First-principles data

At the r²SCAN+rVV10 level, HfTi2Te6 (space group P-31m) shows an elastic constant (C11) of 81.1 GPa, an elastic constant (C12) of 18.7 GPa, an elastic constant (C13) of 14.8 GPa, an elastic constant (C33) of 34.6 GPa, an elastic constant (C44) of 15.1 GPa and an elastic constant (C15) of 5.2 GPa.

At the DFT-r2SCAN level, Mg₃NiPt₁₂ (space group #123) shows a largest spin moment within a sphere of 0.96 μB.

At the r²SCAN+rVV10 shifted to the HSE06 gap level, Ag(C₈H₆ON₄S)(PF₆) (space group #8) shows a refractive index at long wavelengths of 1.78, an electronic permittivity of 3.18, a refractive index at 589 nm of 1.85, a birefringence at long wavelengths of 0.153, a birefringence at 589 nm of 0.202 and an onset of direct absorption at 1 per μm of 2.70 eV.

According to r²SCAN+U+rVV10, NiPt(NH₃)₄(C₂O₄)₂·4H₂O (space group #23) has an energy above hull of 47 meV/atom, a density of 2.52 g/cm³ and a formation energy with spin-orbit coupling of -0.890 eV/atom.

According to DFT-HSE06, NaSr2NpO6 (space group P21/c) has a computed band gap of 3.19 eV.

At the r²SCAN+rVV10 level, Ba₄NbAs₄ (space group #137) shows an electrons per atom (filled shells, Ba 5p) of 6.0, a band centre from the Fermi level (filled shells, Ba 5p) of -14.27 eV, an electrons per atom (filled shells, Nb 4d) of 4.3, an electrons per atom (filled shells, As 4s) of 1.7, a band centre from the Fermi level (filled shells, As 4s) of -10.61 eV and an electrons per atom (filled shells, As 4p) of 4.5.

According to DFT-r2SCAN, CaAgZnGe₂ (space group #119) has a volume of 19.7 Å³/atom.

At the r²SCAN+U+rVV10 level, CrGe2F6 (space group C2/c) shows an electrons per atom (filled shells, Cr 3d) of 4.3, a band centre from the valence band top (filled shells, Cr 3d) of -1.16 eV, an electrons per atom (filled shells, Ge 4s) of 1.7, a band centre from the valence band top (filled shells, Ge 4s) of -5.08 eV, an electrons per atom (filled shells, Ge 4p) of 1.0 and a band centre from the valence band top (filled shells, Ge 4p) of -4.38 eV.